a Si vacancy near the interface of SiO2 on Si(001) (model 3), 4.9 Å into the Si from interface 1, at a site bonded to 4 Si
functional: HISS
remark: one site in one model; a metastable level in HSE06; a nearby site is lower; a lower state of another sort isn't counted; a broken-symmetry spin state; the same calculation in HSE06 missed its lab check
E(0/-2) − EV, with EV of Si: 1.08 eV